Simulation summary

Crystal	Case	Functional	Remark	Result
am-InGaZnO4	In atom (bonded to 6 O; 2.75 Å from the defect) at interstitial H (charge -1; as a hydroxyl; nearest metals Zn at 2.5 Å, Ga at 2.7 Å, Zn at 2.7 Å, In at 2.8 Å and Zn at 2.8 Å)	LAK on r2SCAN geometries	such values missed their lab check, which had only other elements; a learned potential made the glass; metals trap two of the electrons, and in HSE06 such forms are almost never as stable as charge +1; includes a lasting rearrangement of the glass	quadrupole coupling C_Q of ¹¹⁵In -275 MHz
amorphous phase of In-Ga-Zn-O with 1:3:2 cation stoichiometry	In atom (bonded to 6 O; 2.37 Å from the defect) at an O vacancy holding one H (charge +1; as H on metal; the missing O was bonded to 1 In and 3 Ga; nearest metals Ga at 1.6 Å, Ga at 2.3 Å, In at 2.4 Å, Ga at 2.5 Å and Ga at 3.1 Å)	LAK on r2SCAN geometries	such values missed their lab check, which had only other elements; a learned potential made the glass; the sign means little, as η is near 1	quadrupole coupling C_Q of ¹¹⁵In -154 MHz
am-In2O3	In atom (bonded to 5 O at 2.08 to 2.21 Å) (the 3rd highest in coupling of 3 such), pristine, quenched model 1	r2SCAN with semicore states	such values missed their lab check, which had only other elements; a learned potential made the glass	quadrupole coupling C_Q of ¹¹⁵In -203 MHz
amorphous phase of In-Ga-Zn-O with 10:1:1 cation stoichiometry	In atom (bonded to 6 O; 3.79 Å from the defect) at interstitial H (charge -1; as a hydroxyl; nearest metals In at 2.6 Å, In at 2.7 Å, In at 2.7 Å, In at 2.8 Å and In at 2.9 Å)	HSE06 on r2SCAN geometries	such values missed their lab check, which had only other elements; a learned potential made the glass; it may ionize in a larger cell; metals trap two of the electrons, and in HSE06 such forms are almost never as stable as charge +1	quadrupole coupling C_Q of ¹¹⁵In 174 MHz
a-InGaO (In:Ga = 3:1)	In atom (neighbours O at 2.03, 2.11, 2.15 and 2.27 Å; H at 1.83 Å; nearest metal Ga at 3.04 Å; 1.83 Å from the defect) at interstitial H (charge -1; as H on metal; nearest metals In at 1.8 Å, In at 2.0 Å, Ga at 2.4 Å, In at 2.9 Å and In at 3.5 Å)	HSE06 on r2SCAN geometries	such values missed their lab check, which had only other elements; a learned potential made the glass; usually not the lowest form at this charge; includes a lasting rearrangement of the glass; the sign means little, as η is near 1	quadrupole coupling C_Q of ¹¹⁵In -303 MHz; field-gradient asymmetry η 0.90
amorphous In-Ga oxide (In:Ga = 1:2)	In atom (bonded to 6 O; 2.59 Å from the defect) at interstitial H (charge +1; as a hydroxyl; nearest metals Ga at 2.5 Å, In at 2.6 Å, In at 2.6 Å, In at 2.9 Å and In at 2.9 Å)	LAK on r2SCAN geometries	such values missed their lab check, which had only other elements; a learned potential made the glass; includes a lasting rearrangement of the glass; the sign means little, as η is near 1	quadrupole coupling C_Q of ¹¹⁵In 205 MHz
amorphous phase of In-Ga-Zn-O with 2:2:1 cation stoichiometry	In atom (bonded to 5 O at 2.02 to 2.46 Å), pristine, quenched model 5	LAK on r2SCAN geometries	such values missed their lab check, which had only other elements; a learned potential made the glass; the sign means little, as η is near 1	quadrupole coupling C_Q of ¹¹⁵In -212 MHz
amorphous phase of In-Ga-Zn-O with 2:1:1 cation stoichiometry	In atom (bonded to 5 O; 3.99 Å from the defect) at an O vacancy holding one H (charge -1; as H on metal; the missing O was bonded to 3 In and 1 Zn; nearest metals In at 2.0 Å, In at 2.1 Å, Zn at 2.3 Å, In at 2.5 Å and Zn at 3.3 Å)	DFT (r2SCAN)	such values missed their lab check, which had only other elements; a learned potential made the glass; it may ionize in a larger cell; metals trap two of the electrons, and in HSE06 such forms are almost never as stable as charge +1; includes a lasting rearrangement of the glass	quadrupole coupling C_Q of ¹¹⁵In 199 MHz; field-gradient asymmetry η 0.66
a-InGaO (In:Ga = 1:1)	In atom (bonded to 5 O at 2.04 to 2.21 Å), pristine, quenched model 1	DFT (r2SCAN)	such values missed their lab check, which had only other elements; a learned potential made the glass	quadrupole coupling C_Q of ¹¹⁵In -150 MHz; field-gradient asymmetry η 0.52
a-InZnO (In:Zn = 5:1)	In atom (bonded to 5 O at 2.04 to 2.32 Å), pristine, quenched model 2	LAK on r2SCAN geometries	such values missed their lab check, which had only other elements; a learned potential made the glass	quadrupole coupling C_Q of ¹¹⁵In 160 MHz
amorphous phase of In-Ga-Zn-O with 4:1:1 cation stoichiometry	In atom (bonded to 6 O; 2.66 Å from the defect) at interstitial H (charge +1; as a hydroxyl; nearest metals In at 2.7 Å, In at 2.7 Å, In at 2.8 Å, In at 3.0 Å and In at 3.1 Å)	HSE06 on r2SCAN geometries	such values missed their lab check, which had only other elements; a learned potential made the glass; the structure isn't a minimum in HSE06; includes a lasting rearrangement of the glass	quadrupole coupling C_Q of ¹¹⁵In 152 MHz
amorphous In-Ga-Zn oxide (In:Ga:Zn = 3:1:2)	In atom (bonded to 6 O; 3.51 Å from the defect) at an O vacancy holding two H (charge 0; as two H on metals; the missing O was bonded to 4 In; nearest metals In at 1.9 Å, In at 2.2 Å, In at 2.4 Å, In at 2.4 Å and Ga at 3.4 Å)	DFT (r2SCAN)	such values missed their lab check, which had only other elements; a learned potential made the glass	quadrupole coupling C_Q of ¹¹⁵In -249 MHz; field-gradient asymmetry η 0.46
amorphous phase of In-Ga-Zn-O with 2:1:2 cation stoichiometry	In atom (bonded to 4 O; to 5 O without the defect; 3.00 Å from the defect) at an O vacancy (charge +2; the missing O was bonded to 1 In, 1 Ga and 1 Zn; nearest metals Zn at 2.3 Å, Ga at 2.7 Å, In at 3.0 Å, In at 3.1 Å and Ga at 3.4 Å)	HSE06 on r2SCAN geometries	such values missed their lab check, which had only other elements; a learned potential made the glass	quadrupole coupling C_Q of ¹¹⁵In -336 MHz
a-InZnO (In:Zn = 1:2)	In atom (bonded to 4 O and 1 H; to 4 O without the defect; 1.86 Å from the defect) at interstitial H (charge -1; as H on metal; nearest metals Zn at 1.6 Å, In at 1.9 Å, Zn at 2.7 Å, Zn at 2.8 Å and Zn at 2.8 Å)	LAK on r2SCAN geometries	such values missed their lab check, which had only other elements; a learned potential made the glass; the structure isn't a minimum in HSE06; usually not the lowest form at this charge; the sign means little, as η is near 1	quadrupole coupling C_Q of ¹¹⁵In 303 MHz
a-InGaO (In:Ga = 2:1)	In atom (bonded to 6 O; to 7 O without the defect; 2.57 Å from the defect) at an O vacancy (charge +2; the missing O was bonded to 3 In and 1 Ga; nearest metals Ga at 2.1 Å, In at 2.2 Å, In at 2.6 Å, In at 2.6 Å and Ga at 3.3 Å)	DFT (r2SCAN)	such values missed their lab check, which had only other elements; a learned potential made the glass	quadrupole coupling C_Q of ¹¹⁵In 269 MHz; field-gradient asymmetry η 0.26
amorphous phase of In-Ga-Zn-O with 4:2:3 cation stoichiometry	In atom (bonded to 5 O; 3.03 Å from the defect) at an O vacancy (charge +2; the missing O was bonded to 2 In, 1 Ga and 1 Zn; nearest metals Ga at 2.1 Å, In at 2.4 Å, In at 2.5 Å, Zn at 2.7 Å and In at 3.0 Å)	LAK on r2SCAN geometries	such values missed their lab check, which had only other elements; a learned potential made the glass	quadrupole coupling C_Q of ¹¹⁵In -286 MHz